DFT results

1. monoclinic InZnPd10 (C2/m): HISS calculated band gap 0.00 eV
2. hexagonal InAl2P3 (P6_322), -2.4% biaxial strain in the (10-10) plane: HSE06 calculated band gap 0.00 eV